Calculated properties

crystal & system & functional & remark & result \\
\hline
(2×1)-reconstructed Ge(100) surface with each dimer atom capped by a single H & etch step (*Ge)2(*GeH)Ge• + NF3(g) → (*Ge)2(*GeH)GeF + NF2(g) (the dangling bond taking F from NF3), lateral cell size: 1.28 nm² & RPBE//r2SCAN+rVV10 & r2SCAN+rVV10 missed its lab check on barriers; semilocal DFT tends to lower or remove radicals' barriers & activation barrier (from the adsorbed state) 0.05 eV; transition-state energy (relative to the separated reactants) 0.15 eV; reverse barrier (from the adsorbed products) 2.11 eV; overall barrier (largest rise from any state to a later one, desorption included) 0.15 eV \\
α-cristobalite SiO2(101) with 4.9 single silanols per nm² & etch step (*O)3SiF + HF(g) + H2O(g) → (*O)2SiF2 + *OH + H2O(g) (HF breaking the Si-O back bond, with H2O as the proton's relay; biaxially strained by -4%), 1.50 nm² cell & RPBE//r2SCAN+rVV10 & r2SCAN+rVV10 missed its lab check on barriers & activation barrier (from the adsorbed state) 1.82 eV; transition-state energy (relative to the separated reactants) 1.14 eV; reverse barrier (from the adsorbed products) 0.53 eV \\
β-Si$_3$N$_4$(0001) terminated with 6.0 NH$_2$ and 6.0 NH groups per nm² & reaction N-SiMe(NMe2)2* + NH3 → N-SiMe(NH2)(NMe2)* + HNMe2 (co-reactant's ligand exchange; following N-H* + SiMe(NMe2)3 → N-SiMe(NMe2)2* + HNMe2; the grafted Si is bonded to one NH of the surface), computational cell spanning 1.50 nm^2 & r2SCAN+rVV10 & this method missed its lab check on barriers & activation barrier (from the adsorbed state) 1.67 eV; transition-state energy (relative to the separated reactants) 1.23 eV; reverse barrier (from the adsorbed products) 1.55 eV \\
amorphous La2Si2O7 & reaction La-O + H2 → La-H + H-O of one molecule with one La-O bond, at one 2.43 Å bond picked as typical, with the attacked La bonded to 8 O, and the leaving O to 1 Si and 2 La at angles of 108° and 157° to the bond & rev-vdW-DF2 on r2SCAN+rVV10 geometries & barely checked against measurements; a learned potential made the glass; other bonds change too; probably about 0.2 eV too low, to judge by coupled cluster on molecules; the search is unsure in glasses with a metal; includes the molecule's move from another atom, where it may react more easily; the attacked bond doesn't fully break & activation barrier (from the molecule's lowest state beside the bond) 1.51 eV \\
AlOF (amorphous) & ligand transfer F* + SiCl3(CH3) → Cl* + SiFCl2(CH3), which hands Cl to a top Al atom (originally bonded to 4 F and 2 O), in-plane supercell area: 1.39 nm2 & RPBE//r2SCAN+rVV10 & r2SCAN+rVV10 missed its lab check on barriers; one site of one small amorphous model; the barrier may be largely the molecule's release from another site; the starting site has a lower form & activation barrier (from the adsorbed state) 1.51 eV; transition-state energy (relative to the separated reactants) 1.74 eV; reverse barrier (from the adsorbed products) 1.63 eV; overall barrier (largest rise from any state to a later one, desorption included) 1.74 eV \\
surface-fluorinated β-Ga$_2$O$_3$(010), 11.6 F nm⁻² & ligand transfer F* + SiH2Cl2 → Cl* + SiH2FCl, which hands Cl to a top Ga atom (originally bonded to 3 F and 2 O), in-plane supercell area: 1.37 nm2 & HSE06-D3(BJ)//r2SCAN+rVV10 & r2SCAN+rVV10 missed its lab check on barriers; a lower path may exist; the surface is metastable, as it has a lower form & activation barrier (from the adsorbed state) 0.07 eV; transition-state energy (relative to the separated reactants) -0.73 eV; reverse barrier (from the adsorbed products) 0.21 eV \\
(10$\bar{1}$0) surface of GaN with one NH$_2$ group on each outermost gallium atom and one hydrogen atom on each outermost nitrogen atom & reaction N-H* + SiH3(NiPr2) → N-SiH3* + HNiPr2 (first ligand exchange), computational cell spanning 0.99 nm^2 & r2SCAN+rVV10 & this method missed its lab check on barriers; a higher saddle may lie on the way & activation barrier (from the adsorbed state) 0.97 eV; transition-state energy (relative to the separated reactants) 0.34 eV; reverse barrier (from the adsorbed products) 0.81 eV; overall barrier (largest rise from any state to a later one, desorption included) 0.97 eV \\
hydroxylated wurtzite ZnO(0001), OH_br density = 5.6 nm⁻² (br = bridging) & reaction O-SnBr3* + H2O → O-SnBr2(OH)* + HBr (co-reactant's ligand exchange; following O-H* + SnBr4 → O-SnBr3* + HBr; the grafted Sn is bonded to one O and one OH of the surface), 1.08 nm² simulation cell & RPBE//r2SCAN+rVV10 & r2SCAN+rVV10 missed its lab check on barriers; a lower path may exist; other bonds change too; the barrier may be largely the molecule's release from another site; the polar slab has an unscreened field; the products lie above the transition state; the reference surface relaxed to a lower form; the saddle covers only part of the step; the saddle may be that of another motion & activation barrier (from the adsorbed state) 0.71 eV; transition-state energy (relative to the separated reactants) 0.03 eV; overall barrier (largest rise from any state to a later one, desorption included) 1.27 eV \\